Calculated properties

When a Cd$_\text{Cu}$ center in trigonal PtNiCuAl$_3$ (P3m1) (1 in every 6 substituted) is calculated with PET-OMAD-S (machine-learned potential), the substitution energy is 1.5 eV.
We ran vdW-DF2 on a Zn$_\text{Co}$ center in rhombohedral Sc$_4$IrCo$_2$ (R$\bar{3}$m) (1 in every 8 substituted) and found that its substitution energy is 0.1 eV.
When a Cu$_\text{Sn}$ center in orthorhombic Sr$_2$SnO$_4$ (Cmce) (1 in every 4 substituted) is calculated with r2SCAN, the substitution energy is 5.1 eV.
We ran LDA on an As$_\text{Sb}$ center in triclinic Ni$_2$Sn$_2$Sb (P$\bar{1}$) (1 in every 6 substituted) (remark: doubtful: it includes the strain energy of another functional's geometry) and found that its substitution energy is -0.1 eV.
We ran PBEsol on a vanadium atom occupying a Si lattice site in monoclinic Cu$_2$HgSiS$_2$Se$_2$ (C2) (1 in every 4 substituted) and found that its substitution energy is 0.0 eV.
When Al substituting for Sn in UAu2Sn (R-3m) (1 in 8) is calculated with LDA (remark: doubtful: it includes the strain energy of another functional's geometry), the substitution energy is -0.2 eV.
When a Fe$_\text{Co}$ center in tetragonal Co$_2$NiGa$_3$ (P4/mmm) (1 in every 8 substituted) is calculated with PET-OMat-S (machine-learned potential), the substitution energy is 0.3 eV.
We ran SevenNet-l3i5 (machine-learned potential) on a Sr$_\text{Ca}$ center in orthorhombic Ca$_2$MnNi$_4$Ge$_3$ (C222) (1 in every 6 substituted) (remark: not the ground state) and found that its substitution energy is 0.5 eV.
We ran r2SCAN on a Pd$_\text{Co}$ center in cubic CoNiAs (F$\bar{4}$3m) (1 in every 8 substituted) and found that its substitution energy is -0.1 eV.
When Ir substituting for Ge in rutile GeO2 (P42/mnm) (1 in 8) is calculated with r2SCAN+D3(BJ), the substitution energy is 3.4 eV.
We ran r2SCAN on Se substituting for Br in Cs2PdI2Br4 (I4/mmm) (1 in 16) (remark: doubtful) and found that its substitution energy is 1.6 eV.
When Pb substituting for As in HfTiAsP (P-3m1) (1 in 8) is calculated with r2SCAN+rVV10, the substitution energy is 2.5 eV.
When Cl substituting for O (1-fold site) in BaYP2O8 (P-3m1) (1 in 24) is calculated with HSE06, the substitution energy is -1.6 eV.
We ran optB88-vdW on In substituting for Sb in Sr4SbP2 (I-42d) (1 in 4) (remark: doubtful: it includes the strain energy of another functional's geometry) and found that its substitution energy is 1.1 eV.
We ran LDA on Zn substituting for In in Sc3PtAu2In3 (P31m) (1 in 9) (remark: doubtful: it includes the strain energy of another functional's geometry) and found that its substitution energy is 0.4 eV.
We ran optB86b-vdW on a Mo$_\text{Pt}$ center in fcc Pt (1 in every 27 substituted) (remark: doubtful: it includes the strain energy of another functional's geometry) and found that its substitution energy is -1.6 eV.
When a Sr$_\text{Ba}$ center in orthorhombic BaPbSn$_2$O$_6$ (Pmm2) (1 in every 4 substituted) is calculated with HSE06 (remark: doubtful: it includes the strain energy of another functional's geometry), the substitution energy is 0.1 eV.
We ran r2SCAN on a Li$_\text{Zn}$ center in monoclinic Sr$_2$ZnIn$_2$ (C2/m) (1 in every 6 substituted) and found that its substitution energy is 0.2 eV.
When a Zn$_\text{Ag}$ center in cubic PtAg$_3$ (Pm$\bar{3}$m) (1 in every 24 substituted) is calculated with PET-OMat-S (machine-learned potential), the substitution energy is -0.7 eV.
When a W$_\text{Rh}$ center in tetragonal Ti$_2$Rh (I4/mmm) (1 in every 9 substituted) is calculated with r2SCAN+SOC, the substitution energy is 2.4 eV.
We ran optPBE-vdW on a Sb$_\text{Se}$ center in triclinic ordered PbSnSe$_{0.5}$Te$_{1.5}$ (P1) (1 in every 4 substituted) and found that its substitution energy is 1.4 eV.
We ran AM05 on a Ga$_\text{Pt}$ center in L12 PtNi$_3$ (1 in every 8 substituted) (remark: doubtful: it includes the strain energy of another functional's geometry) and found that its substitution energy is -0.9 eV.
When a N$_\text{O}$ center (site 1 of 2) in orthorhombic Li$_2$H$_4$O$_2$BrI (Pmm2) (1 in every 8 substituted) is calculated with HSE06 (remark: doubtful: it includes the strain energy of another functional's geometry), the substitution energy is 4.5 eV.
We ran r2SCAN on a Sc$_\text{Ti}$ center in NiAs-type TiSe (1 in every 18 substituted) and found that its substitution energy is -0.9 eV.
We ran r2SCAN on a Sn$_\text{Zn}$ center in rock-salt ZnO (Fm$\bar{3}$m) (1 in every 27 substituted) and found that its substitution energy is 2.9 eV.
We ran r2SCAN+rVV10 on Ta substituting for Zr in ZrNb2CN2 (P-3m1) (1 in 4) and found that its substitution energy is 2.0 eV.
We ran rVV10 on B substituting for Ga in beta-GaSe (P63/mmc) (1 in 16) and found that its substitution energy is 1.8 eV.
When Ge substituting for P in Zn2PN3 (Cmc21) (1 in 6) is calculated with HSE06 (remark: doubtful: it includes the strain energy of another functional's geometry), the substitution energy is 3.9 eV.
When P substituting for Ti in anatase TiO2 (I41/amd) (1 in 10) is calculated with PBEsol, the substitution energy is 4.5 eV.
We ran rev-vdW-DF2 on a N$_\text{C}$ center (next to 1 Si and 3 Ti) in trigonal WTiSi$_3$C$_5$ (P3m1) (1 in every 20 substituted) (remark: doubtful: it includes the strain energy of another functional's geometry) and found that its substitution energy is -2.7 eV.
When a Zn$_\text{Cu}$ center in tetragonal Au$_5$CuBi (P4/mmm) (1 in every 4 substituted) is calculated with vdW-DF2 (remark: doubtful: it includes the strain energy of another functional's geometry), the substitution energy is -0.5 eV.
We ran r2SCAN-L on a Sc$_\text{Zr}$ center in tetragonal ZrPd$_6$In (P4/mmm) (1 in every 4 substituted) (remark: doubtful: it includes the strain energy of another functional's geometry) and found that its substitution energy is 0.1 eV.